Sc2AsS in R-3m, (11-20) facet, 3.7 Å thick layer
functional: r2SCAN+D3(BJ)-ATM
work function: 3.33 eV

ordered Hf0.75Zr0.25S2 in R-3m
functional: LDA
computed band gap: 0.86 eV

Ti2TaSb in P4_2/mmc, neutral Ta antisite on the Sb site (Ta_Sb), 32 atoms per supercell
functional: mTASK
density of states within about 0.4 eV of the Fermi level: 1.010 states/eV per atom

Ag2In in P-6m2, Zn dopant on an In site (Zn_In) (site 1 of 3), sublattice concentration 1/16
functional: HSE06
remark: doubtful: it includes the strain energy of another functional's geometry
substitution energy: -0.09 eV